Computed values

formula  space group  case  functional  remark  result
Zn$_{3}$MgS$_{4}$  P$\bar{4}$3m, no. 215  Bi replacing S, 1 of 16 replaced  HSE06  -  theoretical energy separation between the highest filled and lowest empty states 1.134 eV; M$_{tot}$ per cell 1 μ_B; highest spin moment of any atom 0.357 μ_B
AlCoMn$_{2}$  F$\bar{4}$3m, no. 216  -  HSEsol  doubtful: the moment doesn't fit the electron count, so bands are partly filled on this k-mesh  theoretical energy separation between the highest filled and lowest empty states 0.000 eV; highest spin moment of any atom 3.730 μ_B
Al$_{2}$GaP$_{2}$Sb  I$\bar{4}$m2, no. 119  Zn replacing Al, 1 of 10 replaced  PBEsol  -  theoretical energy separation between the highest filled and lowest empty states 0.000 eV
SnGe10Si  P3m1  -  r²SCAN-L  -  theoretical energy separation between the highest filled and lowest empty states 0.000 eV
In2Al5As5Sb2  Cm  neutral Sb vacancy (site 2 of 2), 42-atom cell  TM  -  theoretical energy separation between the highest filled and lowest empty states 0.000 eV
Pt$_{2}$SnTiS$_{8}$  P3m1, no. 156  neutral Pt vacancy (site 1 of 2), 36-site supercell  HSE06  -  theoretical energy separation between the highest filled and lowest empty states 0.000 eV; highest spin moment of any atom 0.427 μ_B
K3B6O10Cl  R3m  neutral B vacancy (3-fold site), 60-atom cell  HSE06+SOC  -  theoretical energy separation between the highest filled and lowest empty states 2.658 eV; M$_{tot}$ per cell 1 μ_B; highest spin moment of any atom 0.728 μ_B; maximum absolute local orbital moment 0.010 μ_B
fergusonite YNbO4  C2/c  Se substituting for Nb, 1 in 4  HLE17  -  theoretical energy separation between the highest filled and lowest empty states 1.325 eV
HgCdSeTe  P1, no. 1  -  r²SCAN+D3(BJ)-ATM  -  theoretical energy separation between the highest filled and lowest empty states 0.096 eV
AlGa$_{4}$InSb$_{6}$  Pm, no. 6  Ge replacing Al, 1 of 4 replaced  PBEsol  -  theoretical energy separation between the highest filled and lowest empty states 0.000 eV
Pb3SnSSe3  Pmm2  -  LDA  -  theoretical energy separation between the highest filled and lowest empty states 0.000 eV
GaIn$_{6}$NAs$_{6}$  Cm, no. 8  neutral In on the As site (site 3 of 6), 42-site supercell  HSE06  doubtful: the moment doesn't fit the electron count, so bands are partly filled on this k-mesh  theoretical energy separation between the highest filled and lowest empty states 0.000 eV; M$_{tot}$ per cell 1.5 μ_B; highest spin moment of any atom 0.194 μ_B
Ga$_{3}$In$_{2}$AsSb$_{4}$  Cm, no. 8  -  HSE06  -  theoretical energy separation between the highest filled and lowest empty states 0.165 eV
Ge$_{2}$Si$_{9}$C  Cm, no. 8  neutral Si vacancy (site 2 of 5), 48-site supercell  HSE06  -  theoretical energy separation between the highest filled and lowest empty states 0.000 eV
alpha-As  -  substitutional Pb, doped with 12.5% lead and biaxially strained by +2.4% in the (0001) plane  r²SCAN+D3(BJ)  -  theoretical energy separation between the highest filled and lowest empty states 0.000 eV
Al$_{3}$Ga$_{2}$InAs$_{6}$  Pmm2, no. 25  neutral In on the As site (next to 4 Al), 24-site supercell  HSE06  -  theoretical energy separation between the highest filled and lowest empty states 0.000 eV
Al$_{3}$GaN$_{2}$P$_{2}$  Cm, no. 8  C replacing N (next to 3 Al and 1 Ga), 1 of 8 replaced  PBEsol  -  theoretical energy separation between the highest filled and lowest empty states 0.000 eV
LaSrAsS  R3m, no. 160  neutral La vacancy, 28-site supercell  HSE06  -  theoretical energy separation between the highest filled and lowest empty states 0.432 eV; M$_{tot}$ per cell 3 μ_B; highest spin moment of any atom 0.332 μ_B
Ti$_{2}$ScYO$_{7}$  C2, no. 5  N replacing O (site 3 of 4), 14.3% N-doped  revPBE0  -  theoretical energy separation between the highest filled and lowest empty states 2.835 eV; M$_{tot}$ per cell 1 μ_B; highest spin moment of any atom 0.569 μ_B
Ga$_{7}$P$_{2}$Sb$_{5}$  Cm, no. 8  Si replacing Ga (site 1 of 7), 1 of 21 replaced  r²SCAN+D3(BJ)  -  theoretical energy separation between the highest filled and lowest empty states 0.000 eV
Co$_{2}$B$_{2}$O$_{5}$  P$\bar{1}$, no. 2  In replacing Co (site 2 of 2), 1 of 8 replaced  r²SCAN  -  theoretical energy separation between the highest filled and lowest empty states 0.230 eV
Al$_{3}$In$_{4}$Sb$_{7}$  Cm, no. 8  neutral In vacancy (site 1 of 4), 42-site supercell  PBE0  -  theoretical energy separation between the highest filled and lowest empty states 0.000 eV; highest spin moment of any atom 0.089 μ_B
SnGeSeTe  Cc, no. 9  -  LDA  -  theoretical energy separation between the highest filled and lowest empty states 0.153 eV
Nb4AsP3  Pm  neutral Nb vacancy (site 6 of 8), 32-atom cell  r²SCAN  -  theoretical energy separation between the highest filled and lowest empty states 0.000 eV
Zn$_{4}$Ti$_{3}$Hf  P4/mmm, no. 123  neutral Hf on the Ti site (site 1 of 2), 32-site supercell  r²SCAN  -  theoretical energy separation between the highest filled and lowest empty states 0.000 eV
Sr4HfCoO8  Cmmm, no. 65  V(Sr) (q = 0) (site 2 of 2), 28 atoms/cell  HSE06  -  theoretical energy separation between the highest filled and lowest empty states 1.571 eV; M$_{tot}$ per cell 4 μ_B; highest spin moment of any atom 1.682 μ_B
TiGeO4  Pmc21  neutral Ti vacancy, 24-atom cell  HSE06  -  theoretical energy separation between the highest filled and lowest empty states 2.231 eV; M$_{tot}$ per cell 2 μ_B; highest spin moment of any atom 0.716 μ_B
CdGa4Bi4S  Cm  Zn substituting for Ga (site 4 of 4), 1 in 12  GAM  -  theoretical energy separation between the highest filled and lowest empty states 0.000 eV
double perovskite La$_{2}$MgGeO$_{6}$  -  Sb replacing Mg, 1 of 7 replaced  DSH  -  theoretical energy separation between the highest filled and lowest empty states 2.166 eV; M$_{tot}$ per cell 1 μ_B; highest spin moment of any atom 0.156 μ_B
SnPb$_{5}$S$_{3}$Se$_{3}$  P3m1, no. 156  N replacing S (site 1 of 3), 1 of 9 replaced  PBEsol  -  theoretical energy separation between the highest filled and lowest empty states 0.000 eV
Sn$_{2}$Pb$_{3}$S$_{3}$Te$_{2}$  Cm, no. 8  neutral Sn vacancy (next to 4 S and 2 Te), 30-site supercell  LDA  -  theoretical energy separation between the highest filled and lowest empty states 0.168 eV
tetragonal MoSrO$_{4}$  -  Cd replacing Mo, 1 of 4 replaced  HSE06  -  theoretical energy separation between the highest filled and lowest empty states 3.099 eV; M$_{tot}$ per cell 4 μ_B; highest spin moment of any atom 0.739 μ_B